Within PBEsol on r2SCAN+rVV10 geometries, perovskite BaZrO3 with 2 Bi substituting for Ba and 1 Ba vacancy per 8 formula units (lowest-energy configuration found, zero stress, space group P4mm, pseudocubic axes with a ≤ b ≤ c) (remark: not checked against measurements) is found to have a mean Born effective charge of Ba along a of 2.81 e, a mean Born effective charge of Ba along b of 2.81 e, a mean Born effective charge of Ba along c of 2.68 e, a mean Born effective charge of Bi along a of 4.41 e, a mean Born effective charge of Bi along b of 4.41 e and a mean Born effective charge of Bi along c of 2.67 e. a perovskite BaTiO3/BaZrO3 (001) superlattice (2 and 2 cation planes in turn, stress-free, space group Pnc2, pseudocubic axes a ≤ b) was studied in PBEsol on r2SCAN+rVV10 geometries (remark: not checked against measurements), where its mean Born effective charge of Ba along a equals 2.80 e, its mean Born effective charge of Ba along b equals 2.80 e, its mean Born effective charge of Ba along c equals 2.72 e, its mean Born effective charge of Ti along a equals 5.10 e, its mean Born effective charge of Ti along b equals 5.10 e and its mean Born effective charge of Ti along c equals 6.02 e. rock-salt BaO with 1 Mg for Ba in 16 formula units (stress-free, space group R3m, pseudocubic axes a ≤ b ≤ c) was studied in PBEsol on r2SCAN+rVV10 geometries (remark: not checked against measurements), where its mean Born effective charge of Ba along a equals 2.72 e, its mean Born effective charge of Ba along b equals 2.72 e, its mean Born effective charge of Ba along c equals 2.72 e, its mean Born effective charge of Mg along a equals 1.89 e, its mean Born effective charge of Mg along b equals 1.89 e and its mean Born effective charge of Mg along c equals 1.89 e.